{"formula": "amorphous mixed oxide of indium, gallium and zinc in the atomic proportions 2:1:1", "case": "O atom (bonded to 4 In; 3.89 Å from the defect) at an O vacancy holding one H (charge +1; as H on metal; the missing O was bonded to 3 In and 1 Ga; nearest metals In at 2.0 Å, Ga at 2.0 Å, In at 2.7 Å, In at 3.3 Å and Ga at 3.6 Å)", "xc": "LAK on r2SCAN geometries", "remark": "such values missed their lab check; a learned potential made the glass", "¹⁷O quadrupole coupling constant (C_Q) [MHz]": 1.59}
{"formula": "Ga2O3 in the amorphous phase", "case": "O atom (bonded to 4 Ga; 3.90 Å from the defect) at interstitial H (charge +1; as a hydroxyl; nearest metals Ga at 2.5 Å, Ga at 2.6 Å, Ga at 2.9 Å, Ga at 3.0 Å and Ga at 3.3 Å)", "xc": "LAK on r2SCAN geometries", "remark": "such values missed their lab check; a learned potential made the glass", "¹⁷O quadrupole coupling constant (C_Q) [MHz]": 2.96}
{"formula": "underdense amorphous InGaZnO4 of density 4.75 g/cm³", "case": "O atom (bonded to 1 In and 2 Zn at 1.89 to 2.03 Å), defect-free, quenched sample 7", "xc": "LAK on r2SCAN geometries", "remark": "such values missed their lab check; a learned potential made the glass", "¹⁷O quadrupole coupling constant (C_Q) [MHz]": 5.13}
{"formula": "amorphous In-Ga oxide (In:Ga = 1:1)", "case": "O atom (of a hydroxyl; neighbours Ga at 1.88 Å (which has 4 O), Ga at 1.96 Å (6 O); H at 1.002 Å; 1.0 Å from the defect) at interstitial H (charge -1; as a hydroxyl; nearest metals Ga at 2.4 Å, Ga at 2.4 Å, Ga at 2.6 Å, In at 2.9 Å and In at 3.1 Å)", "xc": "LAK on r2SCAN geometries", "remark": "such values missed their lab check; a learned potential made the glass; it may ionize in a larger cell; metals trap two of the electrons, and in HSE06 such forms are almost never as stable as charge +1; includes a lasting rearrangement of the glass", "¹⁷O quadrupole coupling constant (C_Q) [MHz]": 5.06, "electric-field-gradient (EFG) asymmetry η": 0.69}
{"formula": "amorphous mixed oxide of indium, gallium and zinc in the atomic proportions 2:1:3", "case": "O atom (bonded to 1 In and 3 Zn; 3.36 Å from the defect) at an O vacancy (charge +2; the missing O was bonded to 1 In and 2 Zn; nearest metals Zn at 2.2 Å, Zn at 2.3 Å, In at 2.4 Å, Zn at 3.1 Å and In at 3.1 Å)", "xc": "LAK on r2SCAN geometries", "remark": "such values missed their lab check; a learned potential made the glass", "¹⁷O quadrupole coupling constant (C_Q) [MHz]": -1.81}
{"formula": "a-InGaO (In:Ga = 1:5)", "case": "O atom (bonded to 1 In and 2 Ga; 2.36 Å from the defect) at interstitial H (charge +1; as a hydroxyl; nearest metals In at 2.4 Å, Ga at 2.5 Å, In at 2.6 Å, Ga at 3.0 Å and Ga at 3.4 Å)", "xc": "LAK on r2SCAN geometries", "remark": "such values missed their lab check; a learned potential made the glass", "¹⁷O quadrupole coupling constant (C_Q) [MHz]": 5.03}
{"formula": "a-InZnO (In:Zn = 1:3)", "case": "O atom (bonded to 1 In and 3 Zn; 3.09 Å from the defect) at interstitial H (charge -1; as H on metal; nearest metals Zn at 1.6 Å, Zn at 1.9 Å, In at 2.9 Å, Zn at 3.0 Å and Zn at 3.0 Å)", "xc": "r2SCAN", "remark": "such values missed their lab check; a learned potential made the glass; usually not the lowest form at this charge", "¹⁷O quadrupole coupling constant (C_Q) [MHz]": 3.35, "electric-field-gradient (EFG) asymmetry η": 0.76}
{"formula": "a-InGaO (In:Ga = 1:2)", "case": "O atom (bonded to 1 In and 2 Ga; 3.44 Å from the defect) (the lower in coupling of 2 such) at an O vacancy (charge +2; the missing O was bonded to 1 In and 2 Ga; nearest metals Ga at 1.7 Å, Ga at 1.9 Å, In at 2.2 Å, In at 3.2 Å and Ga at 3.5 Å)", "xc": "HSE06 on r2SCAN geometries", "remark": "such values missed their lab check; a learned potential made the glass", "¹⁷O quadrupole coupling constant (C_Q) [MHz]": 5.11}
{"formula": "amorphous mixed oxide of indium, gallium and zinc in the atomic proportions 2:1:2", "case": "O atom (bonded to 2 In, 1 Ga and 1 Zn; 2.78 Å from the defect) at an O vacancy (charge 0; the missing O was bonded to 1 In, 1 Ga and 2 Zn; nearest metals Zn at 1.5 Å, Ga at 1.7 Å, In at 1.9 Å, Zn at 2.6 Å and Zn at 3.6 Å)", "xc": "HSE06 on r2SCAN geometries", "remark": "such values missed their lab check; a learned potential made the glass", "¹⁷O quadrupole coupling constant (C_Q) [MHz]": -3.94}
{"formula": "a-GaZnO (Ga:Zn = 2:1)", "case": "O atom (bonded to 1 Ga and 3 Zn at 1.86 to 2.09 Å), defect-free, quenched sample 1", "xc": "LAK on r2SCAN geometries", "remark": "such values missed their lab check; a learned potential made the glass", "¹⁷O quadrupole coupling constant (C_Q) [MHz]": 2.25}
{"formula": "amorphous mixed oxide of indium, gallium and zinc in the atomic proportions 2:3:1", "case": "O atom (bonded to 2 Ga and 1 Zn; 2.94 Å from the defect) at interstitial H (charge -1; as a hydroxyl; nearest metals Ga at 2.3 Å, Ga at 2.4 Å, Ga at 2.5 Å, In at 2.5 Å and In at 2.8 Å)", "xc": "r2SCAN", "remark": "such values missed their lab check; a learned potential made the glass; it may ionize in a larger cell; metals trap two of the electrons, and in HSE06 such forms are almost never as stable as charge +1", "¹⁷O quadrupole coupling constant (C_Q) [MHz]": 4.20, "electric-field-gradient (EFG) asymmetry η": 0.73}
{"formula": "amorphous mixed oxide of indium, gallium and zinc in the atomic proportions 4:2:3", "case": "O atom (bonded to 1 Ga and 2 Zn at 1.82 to 1.92 Å), defect-free, quenched sample 3", "xc": "r2SCAN with semicore states", "remark": "such values missed their lab check; a learned potential made the glass; the sign means little, as η is near 1", "¹⁷O quadrupole coupling constant (C_Q) [MHz]": -4.65}